La3Y13O24 (space group C2) (calculated at 300 K) was studied in DFT-r2SCAN, where its frequency at 50% cumulative lattice thermal conductivity equals 54 1/cm and its frequency at 90% cumulative lattice thermal conductivity equals 108 1/cm. Within DFT-r2SCAN, BaAl4As2O12 (space group I4/m) (calculated at 600 K) is found to have a frequency at 50% cumulative lattice thermal conductivity of 80 1/cm and a frequency at 90% cumulative lattice thermal conductivity of 321 1/cm. CdZnSe2 (space group Cm) (at 300 K) was studied in r²SCAN+rVV10, where its frequency at 50% cumulative lattice thermal conductivity equals 30 1/cm and its frequency at 90% cumulative lattice thermal conductivity equals 85 1/cm. hexagonal lithium cadmium borate (calculated at 600 K) was studied in DFT-r2SCAN, where its frequency at 50% cumulative lattice thermal conductivity equals 58 1/cm and its frequency at 90% cumulative lattice thermal conductivity equals 240 1/cm. Within DFT-r2SCAN, ScGeNbO6 (space group P42nm) (calculated at 300 K) is found to have a frequency at 50% cumulative lattice thermal conductivity of 93 1/cm and a frequency at 90% cumulative lattice thermal conductivity of 241 1/cm. Within DFT-r2SCAN, triclinic magnesium pyrovanadate (calculated at 300 K) is found to have a frequency at 50% cumulative lattice thermal conductivity of 81 1/cm and a frequency at 90% cumulative lattice thermal conductivity of 316 1/cm. InCr2F6 (space group C2) (calculated at 300 K) was studied in r²SCAN+U, where its frequency at 50% cumulative lattice thermal conductivity equals 41 1/cm and its frequency at 90% cumulative lattice thermal conductivity equals 240 1/cm. Within r²SCAN+U, manganese(II) tellurite (space group Pnma) (calculated at 300 K) is found to have a frequency at 50% cumulative lattice thermal conductivity of 54 1/cm and a frequency at 90% cumulative lattice thermal conductivity of 230 1/cm. Within r²SCAN+U, BaNi2(PO4)2 (space group R-3) (calculated at 600 K) is found to have a frequency at 50% cumulative lattice thermal conductivity of 75 1/cm and a frequency at 90% cumulative lattice thermal conductivity of 269 1/cm. BiScO4 (space group P2/c) (calculated at 600 K) was studied in DFT-r2SCAN, where its frequency at 50% cumulative lattice thermal conductivity equals 60 1/cm and its frequency at 90% cumulative lattice thermal conductivity equals 229 1/cm. BaCuTiS3 (space group Cmcm) (calculated at 300 K) was studied in DFT-r2SCAN, where its frequency at 50% cumulative lattice thermal conductivity equals 59 1/cm and its frequency at 90% cumulative lattice thermal conductivity equals 154 1/cm. Within r²SCAN+U, CrHfTaO6 (space group P42nm) (calculated at 300 K) is found to have a frequency at 50% cumulative lattice thermal conductivity of 70 1/cm and a frequency at 90% cumulative lattice thermal conductivity of 188 1/cm.